transition-state theory on rev-vdW-DF2//r2SCAN+rVV10 gives the reaction O-[C5H10F3Si]* + Hf(NMe2)4 → O-Hf(NMe2)3* + [C5H10F3Si]NMe2 (Hf(NMe2)4 = tetrakis(dimethylamido)hafnium) at a full inhibitor layer of (dimethylamino)dimethyl(3,3,3-trifluoropropyl)silane (bound by SiMe2(C2H4CF3)(NMe2) + H* → SiC5H10F3* + C2H7N; 1.7 per nm²) on OH-terminated amorphous HfO2 (6.7 OH nm⁻²) (cell footprint 1.19 nm², gas pressure set to 10 Pa) (remark: not checked against measurements; an unconfirmed saddle; one patch of a glass that a learned potential made; other bonds change too; with estimated vibrations) a log10 of the net turnover frequency in s⁻¹ at 150 °C, neglecting competing reactions of -17.6, a log10 of the net turnover frequency in s⁻¹ at 250 °C, neglecting competing reactions of -15.8 and a log10 of the net turnover frequency in s⁻¹ at 350 °C, neglecting competing reactions of -14.7.